{"compound": "orthorhombic TiSi₂ (titanium disilicide)", "space_group": "Fddd, orthorhombic", "system": "I trapped at a vacancy of Si", "method": "PBEsol on rescaled r2SCAN geometries", "remark": "not checked against measurements; the small cell strains the interstitial, raising its energy", "log₁₀ cv for 50% I trapping at 100 °C (cv in vacancies per host atom)": -69.8, "log₁₀ cv for 50% I trapping at 400 °C (cv in vacancies per host atom)": -38.8, "log₁₀ cv for 50% I trapping at 800 °C (cv in vacancies per host atom)": -24.4}